GdLuCo2Si2 (Imma) by LDA+U → net spin moment 1.24 μB per atom
CoPt2Cu3 (Cmcm) by SOGGA → heat of formation -0.02 eV per atom
MgSc2ZrO6 (R3) by r2SCAN meta-GGA → atomic volume 11.7 Å^3/atom
HfNb3O6 (R-3) by LAK → atomic volume 14.6 Å^3/atom
Sr2CaO3 (P-3m1), under biaxial strain of +1% in the (0001) plane by QSGW → theoretical band-gap energy 6.70 eV
W3NbGeSi7 (P4mm) by r2SCAN meta-GGA → atomic volume 13.9 Å^3/atom
B2AsN (P-4m2) by MACE-MPA-0+D3(BJ) (machine-learned potential) → E_mix (ref. BN and BAs, both F-43m) 699.1 meV atom⁻¹
Mg3BN3 (P4/mmm) by r2SCAN meta-GGA → lowest zone-centre optic mode frequency (negative when imaginary) 153.5 cm-1, mean κ_lat (T = 300 K) 16.60 W/(m K), lattice thermal conductivity κ⊥ (normal to c) at 300 K 18.98 W/(m K), lattice thermal conductivity (κxx + κyy + κzz)/3 at 300 K with one isotope per element 17.13 W/(m K)
Mo3Te5Se (R3) by rVV10 (remark: doubtful: the gap is so narrow that the bands may be inverted) → harmonic mean of the directional hole effective masses 0.548 m_0
LuIr2Al3 (P6/mmm) by r2SCAN meta-GGA → ρ_calc 10.64 g/cm^3, mean nearest-neighbor separation 2.636 Å, cell parameter a 5.328 Å, lattice parameter c 4.064 Å, mean Lu-site bond distance (CN = 18) 3.259 Å
LaTiAu2Zn (I-4m2) by PBEsol+DMFT → largest paramagnetic-state d-shell local moment at long times 0.521 μ_B, largest instantaneous d-shell magnetic moment 1.778 μ_B, mass enhancement m*/m 1.233
AgCdAsO4 (I-4) by MGGAC → theoretical band-gap energy 1.19 eV
NbS2 (P42/mnm), at 2.5 GPa by r2SCAN meta-GGA → atomic volume 19.9 Å^3/atom
CoAuSn4 (P4/mmm) by HSE06 hybrid DFT → lowest zone-centre optic mode frequency (negative when imaginary) 62.53 cm-1
indium(III) phosphate (Cmmm) by r2SCAN meta-GGA → ω_max(Γ) of the simulation cell 876.7 cm-1
MgHg2ZnTe4 (P3m1) by evGW0@r²SCAN → theoretical band-gap energy 0.88 eV
SrNiSiN (P4/nmm) by SevenNet-0 (machine-learned potential) (remark: doubtful: it relaxed to a cell whose proportions differ from the given one's by over 8%) → lowest zone-centre optic mode frequency (negative when imaginary) 92.39 cm-1
Fr3OI (P6_3/mmc) by r2SCAN meta-GGA → atomic volume 43.7 Å^3/atom
strontium molybdate(VI) (R-3m), lattice parameters set to SrUO4 values by r2SCAN meta-GGA (remark: doubtful) → mean electronic dielectric constant ε∞ 12.93, polarization-averaged long-wavelength refractive index 3.596 [observed: unstrained SrMoO4 (I41/a): refractive index = 1.91 (at 589 nm)]
Au4Ge4Bi3Sb (P3m1) by BEEF-vdW → electronic DOS in a window of about ±0.4 eV centered on the Fermi energy 0.535 states/eV per atom
V2Fe (Fddd) by PBEsol+DMFT → largest paramagnetic-state d-shell local moment at long times 0.245 μ_B, largest instantaneous d-shell magnetic moment 1.859 μ_B, mass enhancement m*/m 1.326
BaAgSn (P4/nmm) by r2SCAN meta-GGA → ab-plane electron-phonon resistivity at 300 K 37.14 micro-ohm cm, phonon-limited electrical resistivity ρc at 300 K 918.6 micro-ohm cm, EPC constant λ 0.464, electron mean free path at 300 K 4.730 nm
ordered Zn0.4Cd0.6Te (I-4m2) by DFT (PBEsol) → bulk modulus K 45 GPa
Ta2Pd (I4/mmm) by r2SCAN meta-GGA → ρ0λ within the basal plane 6.604 10⁻¹⁶ Ω m², c-axis resistivity–mean free path product 10.14 10⁻¹⁶ Ω m²
Ti2ZnGa (P4/mmm) by HSE06 hybrid DFT → heat of formation -0.36 eV per atom
HfRuIrAl (F-43m) by WC → heat of formation -0.92 eV per atom
Ta2PdSb3 (P-4m2) by DFT (PBEsol) → electronic DOS in a window of about ±0.4 eV centered on the Fermi energy 0.586 states/eV per atom
ordered GaTe0.5S0.5 (P-3m1) by HSE06+D3 → atomic volume 26.0 Å^3/atom
BaPtAl3 (I4mm) by r2SCAN meta-GGA → heat of formation -0.66 eV per atom
NaAgAl2S4 (I-4), under biaxial strain of +1% in the (001) plane by HSE06 hybrid DFT → cell parameter a 6.010 Å, lattice parameter c 9.824 Å, ρ_calc 2.930 g/cm^3, mean nearest-neighbor separation 2.362 Å, distance from sodium to the closest atom in its first coordination shell 2.720 Å, first-shell Na bond distance (max.) 2.720 Å
Mg2La3Sn (Cmmm) by DFT (PBEsol) → atomic volume 29.5 Å^3/atom
MnPtF6 (R-3), +3% [11-20] uniaxial strain, lateral dimensions fixed by r2SCAN meta-GGA → ω_max(Γ) of the simulation cell 586.1 cm-1, maximum site-projected spin moment 4.241 μ_B, E(ε) − E(0) 1.651 meV atom⁻¹, uniaxial stress (+ tensile, − compressive) 1.301 GPa